- wurtzite GaN [P63mc], Ca on Ga's site next to S on N's site, charge +1, spin 1/2, about Cs symmetry, nucleus: N with 4 Ga at 1.92 to 1.96 Å, 2.86 Å from the atom with the most spin, mean of 2 alike: r2SCAN on HSE06 geometries e²Qq/h (¹⁴N) 0.24 MHz, net spin within the atom's Voronoi cell 0.066 electrons
- AlN, Ca-Mg pair (CaAl–MgAl), charge 0, spin 1, about Cs symmetry, nucleus: N with 4 Al at 1.86 to 1.90 Å, 2.79 Å from the atom with the most spin, mean of 2 alike: r2SCAN on HSE06 geometries (remark: the ground state is unsure; the sign means little, as η is near 1) e²Qq/h (¹⁴N) -0.19 MHz